Simulation summary

Q: What does HSE06+D3(BJ) give for PtS2Cl6 (P-1) (at a pressure of 1 GPa) (remark: doubtful)?
A: The reciprocal of the direction-averaged inverse hole effective mass is 2.397 m₀.

Task: estimate the mTASK result for Lu2SSe2 (Immm) (+1% [001] uniaxial strain).
Answer: reciprocal of the direction-averaged inverse hole effective mass 0.441 m₀

Q: What does DFT (r2SCAN) give for TiLa3O4Cl5 (Pnma) ((100) plane strained biaxially by -3%, remaining dimensions unchanged)?
A: The reciprocal of the direction-averaged inverse hole effective mass is 0.902 m₀, the energy difference ΔE with respect to the unstrained lattice is 22.15 meV/atom and the average in-plane stress (tensile positive) is -6.599 GPa.

Q: What does vdW-DF give for tin disulfide (R-3m) ((10-10) plane strained biaxially by +1.5%, remaining dimensions unchanged) (remark: doubtful)?
A: The reciprocal of the direction-averaged inverse hole effective mass is 1.232 m₀.

Task: estimate the DFT-PBEsol result for Cu2ZnGa2S5 (Cm) (+2.4% biaxial strain in the (010) plane).
Answer: reciprocal of the direction-averaged inverse hole effective mass 0.713 m₀, energy difference ΔE with respect to the unstrained lattice 9.814 meV/atom and average in-plane stress (tensile positive) 3.591 GPa

Task: estimate the revTPSS result for Na3TeF (Pm-3m).
Answer: reciprocal of the direction-averaged inverse hole effective mass 0.803 m₀

Task: estimate the DFT-PBEsol result for MgTl2FCl3 (Immm).
Answer: reciprocal of the direction-averaged inverse hole effective mass 0.593 m₀

Task: estimate the DFT-PBEsol result for AuCs5As2 (R-3m).
Answer: reciprocal of the direction-averaged inverse hole effective mass 0.626 m₀, shear modulus (VRH average) 6.70 GPa, E_Hill 17.76 GPa, C11 30.07 GPa and C12 14.93 GPa

Task: estimate the DFT-PBEsol result for lead tellurite (P2_1/c).
Answer: reciprocal of the direction-averaged inverse hole effective mass 1.252 m₀

Task: estimate the DFT (LDA) result for C3H5AuClN (P2_1/m).
Answer: reciprocal of the direction-averaged inverse hole effective mass 4.203 m₀

Task: estimate the SCAN+rVV10 result for Cs2PbHfSe4 (P2/m).
Answer: reciprocal of the direction-averaged inverse hole effective mass 0.369 m₀

Q: What does DFT-PBEsol give for SnNaF2I (P2_1/m)?
A: The reciprocal of the direction-averaged inverse hole effective mass is 1.117 m₀.

Task: estimate the DFT (r2SCAN) result for LiICl2 (P63/mmc).
Answer: reciprocal of the direction-averaged inverse hole effective mass 0.926 m₀

Task: estimate the PBEsol+D3 result for Mg5ZnSe4Te2 (P3m1).
Answer: reciprocal of the direction-averaged inverse hole effective mass 0.498 m₀

Task: estimate the TASK result for BeHg3Te3S (R3m).
Answer: reciprocal of the direction-averaged inverse hole effective mass 0.185 m₀

Q: What does DFT (LDA) give for demicheleite-(Br) (BiSBr) (Pnma) (+1.2% biaxial strain in the (010) plane) (remark: doubtful)?
A: The reciprocal of the direction-averaged inverse hole effective mass is 0.982 m₀.

Task: estimate the rev-vdW-DF2 result for SnBeLi2Se4 (I-4) (at a pressure of 1 GPa).
Answer: reciprocal of the direction-averaged inverse hole effective mass 0.517 m₀

Task: estimate the optB88-vdW result for silver thiogallate (R-3m).
Answer: reciprocal of the direction-averaged inverse hole effective mass 0.604 m₀

Task: estimate the DFT (LDA) result for InGaAl3P5 (R3m) (+1.2% biaxial strain in the (0001) plane).
Answer: reciprocal of the direction-averaged inverse hole effective mass 0.295 m₀

Q: What does DFT-PBEsol give for calcium pyrotantalate (Fd-3m) (+1.6% strain along the [111] axis, no transverse cell relaxation)?
A: The reciprocal of the direction-averaged inverse hole effective mass is 1.605 m₀, the energy difference ΔE with respect to the unstrained lattice is 2.790 meV/atom and the uniaxial stress (tension positive) is 4.736 GPa.

Task: estimate the DFT-PBEsol result for CdLiAgSiSe4 (I-4).
Answer: reciprocal of the direction-averaged inverse hole effective mass 0.876 m₀, shear modulus (VRH average) 15.22 GPa, E_Hill 41.10 GPa, C11 61.66 GPa and C12 42.60 GPa

Task: estimate the DFT-PBEsol result for NaLi2Rh3S6 (R-3) (+0.8% uniaxial strain along [0001]).
Answer: reciprocal of the direction-averaged inverse hole effective mass 1.259 m₀, energy difference ΔE with respect to the unstrained lattice 0.238 meV/atom and uniaxial stress (tension positive) 0.588 GPa

Task: estimate the DFT (r2SCAN) result for Mg3Se2S (Pm) (remark: doubtful).
Answer: reciprocal of the direction-averaged inverse hole effective mass 0.693 m₀

Q: What does hybrid DFT (HSE06) give for SnAl2Se (I-42d) (remark: doubtful)?
A: The reciprocal of the direction-averaged inverse hole effective mass is 0.487 m₀.

Task: estimate the DFT-PBEsol result for monoclinic iron(III) niobate (P2/c) ((001) plane strained biaxially by +2%, remaining dimensions unchanged) (remark: doubtful).
Answer: reciprocal of the direction-averaged inverse hole effective mass 1.078 m₀

Task: estimate the hybrid DFT (HSE06) result for RhSc2Lu4O12 (P1) (remark: doubtful).
Answer: reciprocal of the direction-averaged inverse hole effective mass 1.338 m₀

Q: What does DFT-PBEsol give for sulvanite VCu3S4?
A: The reciprocal of the direction-averaged inverse hole effective mass is 0.698 m₀.

Task: estimate the v2-sregTM result for CdGdAsO (P4/nmm).
Answer: reciprocal of the direction-averaged inverse hole effective mass 0.310 m₀ and largest local magnetic moment (spin contribution) 6.782 μB

Task: estimate the DFT-PBEsol result for CuLa2LiO2S2 (P-4m2).
Answer: reciprocal of the direction-averaged inverse hole effective mass 0.726 m₀, shear modulus (VRH average) 46.33 GPa, E_Hill 117.4 GPa, C11 175.3 GPa and C12 42.90 GPa

Q: What does rVV10 give for C4H9N5 (C2/c) (biaxial ε∥ = -0.5%, (001) plane) (remark: doubtful)?
A: The reciprocal of the direction-averaged inverse hole effective mass is 3.980 m₀.

Q: What does DFT-PBEsol give for Ti4Ca3SrO12 (Amm2)?
A: The reciprocal of the direction-averaged inverse hole effective mass is 1.584 m₀.

Task: estimate the DFT (LDA) result for Ga5InP6 (Pmm2) (strained +2.25% in shear between [100] and [010]).
Answer: reciprocal of the direction-averaged inverse hole effective mass 0.211 m₀